First-principles data

crystal & space group & system & method & remark & result \\
\hline
SiCl$_2$F* → SiClF* + Cl* on Si-terminated ZrSi$_2$(021) (c < a < b) & - & - & harmonic transition-state theory on optB88-vdW//rev-vdW-DF2 & the same calculation in rev-vdW-DF2 missed its lab check on barriers; the saddle has no imaginary mode on a rigid slab; the barrier may be too low, as DFT didn't follow the whole path & log10 of the forward rate constant in s⁻¹ (200 °C) 7.6; log10 of the forward rate constant in s⁻¹ (300 °C) 8.4; log10 of the forward rate constant in s⁻¹ (400 °C) 9.0; log10 of the backward rate constant in s⁻¹ (300 °C, per site at unit coverages) 3.6 \\
a-InZnO (In:Zn = 5:1) & - & In atom (bonded to 5 O at 2.09 to 2.16 Å) (the lower in coupling of 2 such), defect-free, quenched sample 4 & r²SCAN with semicore states & such values missed their lab check, which had only other elements; a learned potential made the glass & quadrupole coupling C_Q of ¹¹⁵In -206 MHz \\
dissociation of NbBr$_5$* into NbBr$_4$* and Br* on the Si-terminated NbSi$_2$(10$\bar{1}$2) surface precovered with 13.7 Si atoms/nm² & - & 1.53 nm² cell & RPBE//rev-vdW-DF2 & the surface itself rearranges; the layer has a lower arrangement that the search missed; the barrier may be too high, as the path starts above the reactants' lowest state & activation barrier from the adsorbed reactant 0.57 eV \\
amorphous Al$_2$O$_3$ surface with OH at an areal density of 7.2 nm⁻² & - & N atom (bonded to 2 H and C, and to Al of the surface) of intact adsorbed EtNH2, coverage 0.90 per nm² & r²SCAN ΔSCF on r²SCAN+rVV10 geometries & one small patch, and a learned potential made the glass; the surface is metastable, as it has a lower form & core-level N 1s binding energy (from the vacuum level of the adsorbate-free surface, calibrated to one measured line) 405.99 eV \\
hafnon (hafnium silicate) & - & substitutional Co impurity at the Hf site ($\mathrm{Co_{Hf}}$), charge -3, spin 1, about C2v symmetry, nucleus: Hf with 8 O at 2.00 to 2.36 Å, 3.4 Å from the atom with the most spin, mean of 2 alike & r²SCAN on HSE06 geometries & hardly checked against measurements for such a metal; the isotropic part lacks core polarization & isotropic ¹⁷⁷Hf hyperfine coupling a 0.24 MHz; axial ¹⁷⁷Hf hyperfine coupling b (A∥ = a + 2b) 0.20 MHz \\
TiSi (titanium monosilicide) & Pnma, orthorhombic & vacancy-assisted W migration, on Ti's site, paired with a vacancy of Ti, axes b < c < a & optB86b-vdW on r²SCAN geometries & the same calculation in r2SCAN missed its lab check & activation energy of diffusion at a fixed vacancy concentration 3.65 eV \\
non-crystalline In–Ga–Zn oxide with [In]:[Ga]:[Zn] = 1:1:4 & - & O atom (bonded to 1 In and 3 Zn; 3.79 Å from the defect) at an O vacancy with one H 2.9 Å away (charge -1; as H on metal; the missing O was bonded to 4 Zn; the metals nearest to the vacant site are Zn at 1.1 Å, Zn at 1.6 Å, Zn at 2.2 Å, Zn at 3.2 Å and Zn at 3.3 Å) & HSE06 on r²SCAN geometries & such values missed their lab check; a learned potential made the glass; metals trap two of the electrons, and in HSE06 such forms are almost never as stable as charge +1; includes a lasting rearrangement of the glass & quadrupole coupling C_Q of ¹⁷O -1.39 MHz \\
CH$_3$CHOH on Mo(110) in the presence of preadsorbed EtCp (2.3 ligands/nm²) & - & 1.75 nm² cell & r²SCAN+rVV10//rev-vdW-DF2 & the same calculation in rev-vdW-DF2 missed its lab check on clean surfaces & formation energy (against CH4(g), H2O(g) and H2(g)) 1.45 eV \\
non-crystalline In–Ga–Zn oxide with [In]:[Ga]:[Zn] = 1:3:2 & - & O atom (neighbours Ga at 1.86 Å (which has 4 O), Ga at 2.04 Å (5 O), Zn at 2.14 Å (5 O), In at 2.41 Å (6 O); 2.33 Å from the defect) at an O vacancy (charge +2; the missing O was bonded to 2 Ga and 1 Zn; nearest metals Ga at 2.0 Å, Zn at 2.2 Å, Ga at 2.2 Å, Ga at 2.9 Å and Ga at 2.9 Å), 1 eV broadening, energy scale calibrated to ZnO's measured peak & r²SCAN with half a core hole & such values missed their lab check; a learned potential made the glass & onset of the O K-edge absorption (where the cross-section reaches 0.25 Mb) 532.19 eV; centroid of the O K-edge absorption (over 528 to 548 eV) 538.45 eV; peak energy of the O K-edge absorption (1st of 2 peaks) 535.0 eV; peak energy of the O K-edge absorption (2nd of 2 peaks) 540.0 eV \\
LiF(100) facet & - & ligand transfer F* + Si(CH3)4 → CH3* + SiF(CH3)3, which hands CH3 to a top Li atom (originally bonded to 5 F), 1.18 nm² cell & rev-vdW-DF2//r²SCAN+rVV10 & not checked against measurements & adsorption energy before reaction (negative if bound) -0.25 eV; reaction energy (from the separated reactants to the separated products) 1.99 eV; reaction energy (from the separated reactants to the adsorbed products, before desorption) 2.65 eV \\
β-phase ZrF$_4$($\bar{1}$11) & - & ligand transfer F* + BBr3 → Br* + BFBr2, which hands Br to a top Zr atom (originally bonded to 6 F), 1.80 nm² cell & rev-vdW-DF2//r²SCAN+rVV10 & r2SCAN+rVV10 missed its lab check on barriers & activation barrier (from the adsorbed state) 0.47 eV; transition-state energy (relative to the separated reactants) 0.07 eV; reverse barrier (from the adsorbed products) 0.78 eV; overall barrier (largest rise from any state to a later one, desorption included) 0.47 eV \\
4H-silicon carbide & - & carbon–silicon divacancy ($\mathrm{Vac_{C}}$–$\mathrm{Vac_{Si}}$), in its lowest form at each charge & HSE & the spin is unsure; its two charges lie on unlike sites or axes; not checked against measurements & transition level above valence band (+1/0) 1.11 eV; pressure coefficient of the transition level's height above the valence band (+1/0) -12 meV/GPa; pressure coefficient of the transition level's depth below the conduction band (+1/0) 14 meV/GPa \\
non-crystalline In–Ga–Zn oxide with [In]:[Ga]:[Zn] = 1:1:2 & - & Ga atom (neighbours O at 1.81, 1.82 and 1.86 Å; nearest metal Ga at 2.85 Å; 1.35 Å from the defect) at an O vacancy with one H 3.4 Å away (charge 0; as H on metal; the missing O was bonded to 2 Ga and 1 Zn; the metals nearest to the vacant site are Ga at 1.3 Å, Ga at 2.0 Å, Zn at 2.6 Å, Zn at 3.1 Å and Zn at 3.4 Å) & r²SCAN & not checked against measurements; a learned potential made the glass; this method's Ga and In couplings were 30 to 70% too small in two measured radicals; the isotropic part lacks core polarization; this form is never the stable one in HSE06 & isotropic ⁶⁹Ga hyperfine coupling 353 MHz; principal ⁶⁹Ga hyperfine value (smallest in size) 308 MHz; principal ⁶⁹Ga hyperfine value (middle in size) 312 MHz; principal ⁶⁹Ga hyperfine value (largest in size) 438 MHz \\
gas-phase protolysis Ru(EtCp)(dmpd) + HCOOH → Ru(HCOO)(dmpd) + EtCpH & - & EtCpH: 1-ethylcyclopentadiene, dmpd: 2,4-dimethylpentadienyl & r²SCAN-D4//ωB97X-D3(BJ) & the same calculation in ωB97M-V missed its lab check on activation energies; the saddle lies below the separated products & activation enthalpy at 298 K (from separated reactants, singlet path) 133.7 kJ/mol \\
SiO$_2$ on Si$_{0.75}$Ge$_{0.25}$(001) strained to the silicon lattice & - & Si dangling bond (backed by two Si and one Ge, a centre of the Pb family) near the interface, 0.9 Å into the Si0.75Ge0.25 from interface 1, total charge -1, reaction: Si-H → bare Si + H in a nearby bond & HISS & one path at one site in one model; the bonds that change differ from those named; the same calculation in HSE06 missed its lab check & energy of the transition state relative to the neutral passivated site alone and an electron at the conduction edge of Si0.75Ge0.25 2.96 eV \\
a-GaZnO (Ga:Zn = 2:1) & - & Zn atom (bonded to 4 O; 3.85 Å from the defect) at an O vacancy holding one H (charge +1; as H on metal; the missing O was bonded to 3 Ga; nearest metals Ga at 1.8 Å, Ga at 1.9 Å, Ga at 2.8 Å, Ga at 3.5 Å and Ga at 3.7 Å) & r²SCAN & not checked against measurements; a learned potential made the glass; includes a lasting rearrangement of the glass; without the cell's charged background, about 0.2 eV higher per unit of positive charge; with the core hole its sign may differ & initial-state Zn 1s binding-energy shift (relative to its element's mean in the defect-free film) 0.41 eV; initial-state Zn 1s binding-energy shift (relative to the same atom without the defect) 0.14 eV \\
phosphorus impurity at a Σ13 (320)/[001] symmetric tilt grain boundary in face-centered cubic copper & - & substituting for Cu, 4.34 solute atoms per nm² & LAK + Landauer transport & the same calculation in r2SCAN missed its lab check on pure metals' clean boundaries; the solute changed the boundary's structure; may not be converged & specific resistance added to the clean boundary's 0.441 fΩ m²; specific resistance 0.561 fΩ m²; mean electron reflection probability 39.5 %; Landauer conductance per area 0.7035 ×10¹⁵ S/m² \\
the reaction RhCl(CO)2* → RhCl(CO)* + CO* on Rh(211) precovered with 10.3 B per nm² & - & 1.07 nm² cell & RPBE//rev-vdW-DF2 & it may split as it lands & activation barrier from the adsorbed reactant 0.21 eV \\
La$_2$Si$_2$O$_7$ glass & - & one H2 molecule, at one cell's bottleneck, in a ring of 2 La, 3 Si and 5 O atoms, centred 0.85 Å from the nearest atom of the undisturbed glass, closest contact H to O 2.03 Å & PBE0-D3(BJ) on r²SCAN+rVV10 geometries & not checked against measurements; a learned potential made the glass; bonds of the glass change & barrier to permeation (highest point of the easiest path through the glass, relative to the free gas) 0.86 eV; barrier to diffusion (highest point of the easiest path through the glass, relative to the lowest site) 1.02 eV \\
H-terminated Si(111) (one H per surface Si atom) & - & etch step (*Si)3Si(OCH3) + HF(g) → (*Si)2SiF(OCH3) + *SiH (HF breaking the Si-Si back bond), 1.15 nm² cell & rev-vdW-DF2//r²SCAN+rVV10 & not checked against measurements & adsorption energy before reaction (negative if bound) -0.44 eV; reaction energy (from the separated reactants to the product) -0.45 eV \\
MgO & Fm-3m & B on Mg's site next to F on O's site, charge +2 & r²SCAN & - & Bader charge of Mg (mean over 2 atoms 3.6 Å from the defect's centre) 1.66 e; Bader charge of O (mean over 2 atoms 3.8 Å from the defect's centre) -1.66 e; Bader charge of O (one atom 3.9 Å from the defect's centre) -1.66 e \\
substitutionally Cl-doped w-CdSe (P6_3mc), Cl on 6.25% of the Se sites, 1.1×10²¹ cm⁻³ & - & periodic array of neutral dopants, at the undoped r2SCAN+rVV10 lattice, no spin-orbit coupling & LAK on r²SCAN geometries & not checked against measurements & band velocity relative to the undoped band's (corrected for the array's band folding, at the Fermi surface) 0.98; spectral weight kept by the unfolded band (at the Fermi surface) 87 %; share of the band on Cl (at the Fermi surface) 5.3 %; share of the band on the replaced atom before doping (at the Fermi surface) 3.3 % \\
sinoite (disilicon dinitride oxide) & - & P–P defect pair ($\mathrm{P_{Si}}$–$\mathrm{P_{Si}}$), charge +1, spin 1/2, about C1 symmetry, nucleus: N with 1 P at 1.66 Å and 2 Si at 1.75 to 1.76 Å, 4.69 Å from the atom with the most spin & r²SCAN on HSE06 geometries & this charge is never the stable one & quadrupole coupling eQVzz/h of ¹⁴N -3.01 MHz; net spin on the atom (in its Voronoi cell) 0.024 electrons \\
β-gallium oxide & C2/m, monoclinic & C–vacancy defect pair ($\mathrm{C_{O}}$–$\mathrm{Vac_{O}}$), on the O site with 4 Ga neighbours at a mean 2.01 Å and the O site with 3 Ga neighbours at a mean 1.87 Å, net spin 1 μB at charge +3 and 0 μB at charge +2 & r²SCAN & one charge is never the lowest (negative U); the pair isn't bound at some charges; this method missed its lab check & transition level above valence band (+3/+2) 0.37 eV; transition level below conduction band (+3/+2) 2.65 eV \\